## monoclinic Hf2GeO6 (space group C2/c, No. 15)
DFT (PBE) results
ΔHf: -2.7 eV per atom

## CsCl-type HfN (space group Pm-3m)
DFT (r2SCAN) results
ΔHf: -0.9 eV per atom
experiment: HfN (B1, Fm-3m): formation enthalpy = -88.2 kcal/mol (298 K)

## trigonal Na6OTe2 (space group P-3m1, No. 164)
DFT (r2SCAN) results
ΔHf: -1.2 eV per atom

## orthorhombic RbNaAu2O4 (space group Cmmm, No. 65)
r²SCAN+rVV10 results
ΔHf: -0.9 eV per atom

## cinnabar mercury(II) telluride
r²SCAN+D4 results
ΔHf: -0.2 eV per atom
experiment: HgTe (F-43m): formation enthalpy = -33.9 kJ/mol (298 K)

## rhombohedral NaLuO2 (space group R-3m, No. 166)
DFT (r2SCAN) results
ΔHf: -3.1 eV per atom

## Ba(OH)2 (space group I4mm)
r²SCAN+rVV10 results
ΔHf: -1.9 eV per atom
experiment: Ba(OH)2 (phase not stated): formation enthalpy = -944.7 kJ/mol (298 K)

## monoclinic RbMnPdBr5 (space group P21/m, No. 11)
r²SCAN+U+rVV10 results
ΔHf: -1.1 eV per atom

## hexagonal ThPtGe (space group P-62m, No. 189)
DFT (r2SCAN) results
ΔHf: -1.0 eV per atom

## cubic Na2MgBeF6 (space group Fm-3m, No. 225)
DFT (PBE) results
ΔHf: -3.0 eV per atom

## orthorhombic Na2FeF4 (space group Cmmm, No. 65)
r²SCAN+rVV10 results
ΔHf: -2.7 eV per atom

## monoclinic LiMgGaH6 (space group C2, No. 5)
DFT (r2SCAN) results
ΔHf: -0.2 eV per atom

## tetragonal RbAg4Br5 (space group I-4, No. 82)
r²SCAN+rVV10 results
ΔHf: -0.7 eV per atom

## monoclinic WAs2 (tungsten diarsenide) (space group C2/m, No. 12), no spin
r²SCAN+D4 results
ΔHf: -0.1 eV per atom

## tetragonal CaSnO3 (calcium metastannate) (space group I4/mcm, No. 140)
hybrid DFT (HSE06) results
ΔHf: -2.2 eV per atom

## orthorhombic LiGePS (space group Pca21, No. 29)
DFT (r2SCAN) results
ΔHf: -0.7 eV per atom